DFT results

## CaAuInO₄ in C2/c
r²SCAN results
magnetic moment: 0.00 μB/atom

## MgBe6C2N2 in R-3m
diffusion Monte Carlo on cohesion (with LDA's fixed nodes, against r2SCAN) results
correction by diffusion Monte Carlo to the cohesive energy: -0.25 eV per atom

## CsMgMnBi₂ in P4₂/mmc
r²SCAN results
magnetic moment: 0.80 μB/atom

## CaIrO4 in P2/c
r²SCAN results
density: 6.40 g/cm³
cohesive energy: 5.06 eV/atom

## U2Ir3Zn in P63/mmc, (11-20) surface
r²SCAN results
surface energy: 1.88 J/m2

## ordered Mg₀.₆Zn₀.₄O in I4/mmm
r²SCAN results
magnetic moment: 0.00 μB/atom

## TaRu₁₆Si₁₅ in Fm3̄m
r²SCAN results
magnetic moment: 0.00 μB/atom

## Mn2NbAl in Fm-3m, (110) surface
GGA-PBEsol results
work function: 4.69 eV

## CaB2H8 in C2
r²SCAN results
formation energy: -0.26 eV/atom

## (010) KTlBr₄ surface in P2₁2₁2₁
r2SCAN+rVV10 results
surface energy: 0.23 J/m2

## Ni₃GaSi₂ in P6/mmm
r²SCAN results
volume: 12.9 Å³/atom

## (001) ThIrCu surface in Pnma
r²SCAN results
surface energy: 1.46 J/m2

## HgGeSb2 in Cmmm
r2SCAN+rVV10 results
magnetic moment: 0.00 μB/atom

## AgNO₃ (silver(I) nitrate) in Cmcm, spin polarization neglected
r2SCAN+U+rVV10 results
density: 4.69 g/cm³
experiment: AgNO3 (Pbca): density 4.352 g/cm³ (292 K)

## SiSe in C2
r2SCAN+rVV10 results
formation energy: -0.33 eV/atom

## Y₂HfSi in Pbcm
r²SCAN results
remark: the magnetic order is undecided
largest atomic moment: 0.40 μB
magnetisation: 0.00 T
size of the spin polarisation at Fermi level: 0.00 %
lead of parallel spins over the best other order: -1 meV per magnetic atom